DFT results

- added Sn atom in a-NbN, starting positions at the largest voids, after relaxation, mean over sites: r2SCAN meta-GGA (remark: a learned potential made the glass) Q_B(Sn) at the TS of the lowest-E_a hop 0.23 e, Bader volume of Sn at the transition state of the easiest hop 20.6 Å³, atomic magnetic moment of Sn at the saddle of the minimum-barrier hop 0 Bohr magnetons, nearest-neighbor distance of Sn at the saddle point of the lowest-barrier hop 2.25 Å
- clean nickel (111) surface, ordered monolayer of the amine C12H27N (R-NH2 → RNH2*, R = dodecyl), areal density 4.81 nm⁻², 1-molecule supercell: optB88-vdW on rev-vdW-DF2 geometries (remark: not checked against measurements; uncertain by about 0.2 μB) ΔM_spin of the FM slab upon adsorption -0.2 μB per molecule
- GaN (P63mc) with P on 1.39% of the N sites (6.1×10²⁰ cm⁻³), periodic array of neutral dopants, at the undoped r2SCAN lattice, no spin-orbit coupling: TASK on r2SCAN geometries (remark: not checked against measurements) number of free carriers per dopant atom in the host bands 0.00
- ZrCp(NMe₂)₃ on the bare (111) face of Pd, 0.95 intact molecules per nm²: r2SCAN+rVV10 net QTAIM charge of the adsorbate 0.37 e, work function change upon adsorption -1.97 eV